DFT results

| formula | case | method | average outward breathing displacement of the defect's nearest neighbours [Å] | max. displacement of host atoms [Å] |
|---|---|---|---|---|
| MnO7Si2Sr2 melilite | neutral oxygen vacancy (site 1 of 3), 48-atom cell | r2SCAN meta-GGA | -0.282 | 0.321 |